DFT results

Formula; Symmetry; Theory; Bulk modulus B [GPa]
Na2ZrAl5Si2; I4/mmm; r²SCAN+rVV10; 51
Mo2GaAlGe2; C2; DFT (r2SCAN); 174
ReGaSi; P4/nmm; DFT (r2SCAN); 221
Ba2Au7Pb12; P-3; DFT (r2SCAN); 52
Sr4YO4N; I4/m; DFT (r2SCAN); 100
Ba11BiCu6W6O36; P1; r²SCAN+U; 116
LiAl2SiB3O10; P-1; DFT (r2SCAN); 183
Li2MgAl4Te8; C2; r²SCAN+rVV10; 31
Rb4Sr2ZrNbO7N; P1; r²SCAN+rVV10; 73
Co2ZrIn; Fm-3m; DFT (r2SCAN); 136
SrMnSiO5; P-1; DFT (r2SCAN); 110
ZrMnP; Pnma; DFT (r2SCAN); 159
MgCdHf2N4; P2/c; DFT (r2SCAN); 196
LaYSiPoO4; Pbcm; DFT (r2SCAN); 106
In5Ga2N7; P21; DFT (r2SCAN); 154
Cr12FeSi26; I4/m; DFT (r2SCAN); 209